When trigonal Bi2Eu3 (P-3m1, no. 164) is calculated with r2SCAN meta-GGA, the total magnetic moment per atom is 4.2 μ_B/atom.
When orthorhombic In3Ru6Ta2Zr (Cmmm, no. 65) is calculated with AM05, the calculated bandgap is 0.0 eV.
We ran optB88-vdW on pyrite-type F2Mg and found that its E − E_rutile is 41.75 meV/atom.
We ran GLLB-SC on cubic Ba3Cl3P (Pm-3m, no. 221) and found that its effective mass of electrons is 0.49 m_e.
When α′-Ag3In (Pm-3m) is calculated with HISS (remark: without LO-TO splitting), the highest Γ-point phonon frequency is 148 cm-1.
We ran optB88-vdW on rhombohedral BiBrCa2 (R-3m, no. 166) and found that its B0 is 27 GPa.
When tetragonal CuMgZr4 (P4/mmm, no. 123) is calculated with DFT (PBEsol), the mean atomic volume is 21 Å³/atom.
We ran DFT (PBEsol) on tetragonal CaPdSn (P4/nmm, no. 129) (with the lattice vectors of CaNiSn) (remark: without LO-TO splitting) and found that its highest Γ-point phonon frequency is 217 cm-1.